* silver copper aluminum telluride AgCuAl2Te4 [I-4, #82], (110)-oriented surface: r2SCAN+rVV10 depth of the conduction band minimum below the vacuum level in semilocal DFT 3.37 eV, semilocal ionisation potential IP = E_vac − E_V 5.16 eV
* Cu2As4S3Cl2 (001) [P21/m, #11]: r2SCAN+rVV10 depth of the conduction band minimum below the vacuum level in semilocal DFT 4.15 eV, semilocal ionisation potential IP = E_vac − E_V 5.75 eV